## Co_Al at the Al3Sc(111)/α-quartz SiO2(0001) coincidence interface with O-terminated SiO2, solute coverage 1 atom per 0.87 nm², 3:4 coincidence cell, 30° rotation, SiO2 strained 1.7% and 1.7%
DFT (r2SCAN) results
remark: not checked against measurements; an idealized interface, with no sites tried inside the SiO2; the partner has distorted; a lower structure may exist; the solute relaxes over 1 Å off that site
E_seg at the most stable segregation site, relative to a substitutional site in bulk Al3Sc (negative if bound): -1.16 eV

## amorphous-phase In2O3, O atom (bonded to 3 In; 2.60 Å from the defect) at an O vacancy holding two H (charge 0; as two H on metals; the missing O was bonded to 4 In; nearest metals In at 2.0 Å, In at 2.1 Å, In at 2.9 Å, In at 3.2 Å and In at 3.6 Å)
HSE06 on r2SCAN geometries results
remark: such values missed their lab check; a learned potential made the glass; the structure isn't a minimum in HSE06
oxygen-17 quadrupolar coupling C_Q: 5.46 MHz

## HF2⁻-induced rupture of the Si–C bond of Si(OH)3-CH2SiH3 (a molecular model of SiC or SiCO) in aqueous media, 2 further explicit waters, etchant at 1 mol/L, an alternative to the lowest path found, dissociative path
ωB97M-V/C-PCM//B3LYP-D4 results
remark: this method missed its lab check
Δ‡G at 25 °C (greatest increase from the reactants or any preceding local minimum): 179.5 kJ mol⁻¹

## gaseous W(CO)5, name: pentacarbonyltungsten
binary-encounter-Bethe (BEB) theory on Hartree-Fock orbitals with an ωB97M-V threshold results
remark: not checked against measurements; its ionization threshold is unsure; Hartree-Fock's electronic state may differ from DFT's
σ_ion (total, electron impact, 70 eV): 18.2 Å²
σ_ion (total, electron impact, 100 eV): 18.4 Å²
σ_ion (total, electron impact, 200 eV): 15.5 Å²
σ_ion (total, electron impact, 500 eV): 9.55 Å²
σ_ion (total, electron impact, 1000 eV): 5.92 Å²

## aqueous Si(OSiH3)2(OH)-OSiH3 + F⁻ reaction (Si–O cleavage, SiO2 cluster model), explicit solvation by 3 further H2O, 1 mol dm⁻³ etchant, by an associative mechanism
LC-ωPBE-D3(BJ)/SMD//B3LYP-D4 results
remark: this method missed its lab check
reactant-complex free energy at 25 °C, referenced to the free reactants: 24.6 kJ mol⁻¹
ΔG of TS1 for Si-F bond formation at 25 °C with respect to the separate reactants: 44.1 kJ mol⁻¹
Gibbs free energy of the intermediate (adduct) relative to the separated reactants at 25 °C: 33.2 kJ mol⁻¹
G_rel(TS2) at 25 °C (Si–O bond rupture, isolated reactants = 0): 84.8 kJ mol⁻¹
ΔG of the product complex vs. separated reactants (25 °C): 37.1 kJ mol⁻¹

## amorphous Si3N4 with 4.3 NH2 and 4.3 NH per nm², reaction NH2* + tBuCOOH → O2CtBu* + NH3 (tBuCOOH = pivalic acid), 1.16 nm² cell, gas at 10 Pa
transition-state theory on optB88-vdW//r2SCAN+rVV10 results
remark: r2SCAN+rVV10 missed its lab check on sticking probabilities; its edge-sharing tetrahedra may be unusually reactive; one patch of a glass that a learned potential made; the slab has a lower form
Arrhenius activation energy at 250 °C, relative to the adsorbed state: 0.79 eV
log10 of the rate constant from the adsorbed state in s⁻¹ at 250 °C: 5.5
lg(k_rev/s⁻¹), T = 250 °C: 6.7
log10 of the probability of reaction per gas-surface collision at 250 °C: -2.0

## protonolysis channel of the gas-phase Al(CH3)2Cl + (CH3)2NNH2 reaction leading to Al(CH3N(CH3)NH)(CH3)2 + HCl
collision-limit rate theory on CCSD(T)//ωB97X-D3(BJ) results
remark: the same calculation in ωB97M-V missed its lab check on rates; no saddle was found, and the real rate may be far lower; the pair may be trapped as a complex
decadic logarithm of an upper limit on the reaction rate constant in cm³ per molecule per second at 100 °C in the high-pressure limit: -19.5
decadic logarithm of an upper limit on the reaction rate constant in cm³ per molecule per second at 200 °C in the high-pressure limit: -17.7
decadic logarithm of an upper limit on the reaction rate constant in cm³ per molecule per second at 300 °C in the high-pressure limit: -16.4
decadic logarithm of an upper limit on the reaction rate constant in cm³ per molecule per second at 400 °C in the high-pressure limit: -15.6

## CuAu-I AlAs2Ga, Sn replacing Ga, alloy with ordered site occupancies
hybrid DFT (HSE06) results
remark: a further charge may be stable; this method missed its lab check
most positive stable charge state: 1 e
lowest charge state that is stable: 0.00 e

## gas-phase reaction Y(NEtMe)3 → YH(NEtMe)2 + MeN=CHMe
PBE0-D3(BJ) results
remark: not checked against measurements; the saddle lies below the separated products
Δ‡H at 298 K (one step): 89.2 kJ mol⁻¹
one-step entropy change on activation at 298 K and 1 bar: 4 J/(mol K)

## gaseous IrF2(OH)⁻, doublet, anion of: difluoro(hydroxo)iridium
ωB97X-D3(BJ) results
energy of zero-point vibrations: 0.466 eV
minimum harmonic frequency ω_min: 122 cm^-1
highest harmonic frequency ω_max: 3779 cm^-1

## reaction cyclo[CH2CH2CH2CH2CHCH]* → cyclo[CH2CH2CH2CHCHCH]* + H* on Si-terminated TiSi(210) (axes b < c < a)
RPBE//rev-vdW-DF2 results
remark: not checked against measurements
energy change of the surface reaction, each species adsorbed on its own: 0.67 eV

## bare NiAl(110) surface, inhibitor layer of aniline (bound by aniline → C6H6N* + ½ H2), surface cell area 0.92 nm², 1.1 molecules nm⁻²
r2SCAN+rVV10 results
A_vdW/A_surface, with A_vdW the area covered by the molecules' van der Waals spheres: 0.37
largest pinhole diameter: 5.4 Å
mean top-atom height of the adsorbed molecules above the surface: 4.9 Å

## delta-ZnCl2 (100), reaction Zn* + 2 Cl* + en(g) → Zn vacancy + ZnCl2(en)(g) (en = ethylenediamine) at a top Zn atom (originally bonded to 4 Cl), A = 1.82 nm² per surface cell
rev-vdW-DF2//r2SCAN+rVV10 results
remark: not checked against measurements
net reaction energy per atom removed: 0.69 eV

## monoclinic HfO2, Pd replacing Hf, net magnetization 1 μB (q = -3), 0 μB (q = -4)
DD-r2SCAN results
remark: it has rearranged away from the named sites; a lower electronic state was found; one vibration describes it poorly; the host also self-traps holes; such barriers missed their lab check, and real ones can be far lower
ΔEb for h⁺ capture (Marcus), initial charge state -4: 1.45 eV

## polar orthorhombic (Pca21) Hf0.5Zr0.5O2 with Ba on 3.12% of the cation sites and compensating vacancies on 1.56% of the O sites, (111) film at -2% biaxial strain, one quasi-random Zr16Hf15BaO63 cell
r2SCAN+rVV10 results
volume/cation: 33.01 Å³
average anion off-centring along the polar direction, relative to the fluorite sites: 0.305 Å
in-plane film stress, averaged over the two in-plane directions (tensile > 0): -8.3 GPa

## F in a subsurface interstitial site of stepped Mo(321), least strongly bound atom of the F adlayer (5.4 nm⁻², 3 per cell), lowest-energy site at a depth of 2.15 to 4.3 Å, other adatoms remaining on the surface
rev-vdW-DF2 results
F height above the topmost atoms of the clean surface: -4.81 Å
r(F–nearest Mo): 2.04 Å
nearest-neighbor F–F distance between this atom and the rest of the layer: 6.68 Å
Bader net atomic charge Q(F): -0.81 e

## amorphous InZnO_x (In/Zn = 1/3), Zn atom (bonded to 4 O at 1.93 to 1.98 Å) (the lower in coupling of 2 such), quenched, defect-free, sample ID 2
r2SCAN with semicore states results
remark: such values missed their lab check; a learned potential made the glass
zinc-67 quadrupolar coupling C_Q: -12.3 MHz

## bare InAs(110) surface, reaction SiMe3(NMe2) → SiMe3* + NMe2* (dissociative adsorption), lateral cell area of 1.57 nm²
r2SCAN+rVV10 results
remark: this method missed its lab check on barriers
activation barrier relative to the adsorbed state: 1.63 eV
energy of the transition state above the separated reactants: 0.51 eV
reverse barrier height Eb,rev: 0.81 eV
effective energy barrier (largest climb from any state to any later state on the path): 1.63 eV

## CSi (F-43m, no. 216), Si_C at the (111) CTB, rotational twin, charge state 0
DFT (r2SCAN) results
distance between silicon and its closest atom, for Si on the site nearest the fault plane: 2.146 Å
shortest bond length of Si in the bulk-like region away from the fault: 2.147 Å
relaxation volume at a bulk-like site far from the fault plane: 15.8 Å³

## Cu (Fm-3m, no. 225), [001] step on the (110) surface, no reconstruction, monolayer-high, from the (650) vicinal surface with 13.9 Å wide terraces
LDA on rescaled PBEsol geometries results
remark: the same calculation in r2SCAN+rVV10 missed its lab check
step formation energy E_step per unit cell along the step: 170 meV
ledge energy per unit length: 48.2 meV/Å

## water attack facilitated by H2SO4(aq) on the SiN_x model cluster Si(NH2)3-NH2 with rupture of the Si–N bond, 3 extra explicit H2O, [preassociated etchant] = 1 M, associative mechanism
ωB97M-V/C-PCM//B3LYP-D4 results
remark: this method missed its lab check; ωB97M-V's Si-N barriers are far below those from measured etch rates
activation free energy at 25 °C (largest rise from the reactants or any earlier minimum, on or off the pathway): 42.0 kJ mol⁻¹
lg(k/s⁻¹) per bond from Eyring theory at 25 °C and c(preassociated etchant) = 1 mol/L: 5.4

## HfO2, tetragonal, S.G. P42/nmc, 6.25% of cation sites occupied by Si, +3% biaxial strain relative to the polar phase's (111) plane, lowest-energy orientation for this phase, one Hf30Si2O64 SQS cell
r2SCAN+rVV10 results
remark: the tetragonal cell is distorted, and is tetragonal only on average
volume/cation: 33.65 Å³
in-plane film stress, averaged over the two in-plane directions (tensile > 0): 4.1 GPa

## the product complex of the gas-phase abstraction CoCl2 + SiH3 → CoCl + SiH3Cl, triplet
ωB97X-D3(BJ) results
Co-Cl bond length (bond that breaks during the reaction): 3.73 Å
Mayer bond order of the Co–Cl bond broken in the reaction: 0.02
d(Si–Cl) for the bond formed by the reaction: 2.03 Å
Mayer bond order of the new Si–Cl bond made by the reaction: 1.21

## vacant O site near the boundary between non-crystalline Al2O3 and non-crystalline InGaZn4O7, mixed Ga/In/Zn coordination (1/3/1), 5.0 Å inside a-InGaZn4O7 from interface 2
DFT (r2SCAN) results
remark: one site in one model; not converged with the cell's size; a lower structure may be missing; the same calculation in HSE06 missed its lab check
effective U for charge state +1: -0.06 eV